| crystal | method | remark | metal gate effective work function [eV] |
|---|---|---|---|
| crystalline AlNi on amorphous Al2O3 | DFT-r2SCAN | a learned potential made the glass; this method failed its lab check | 4.142 |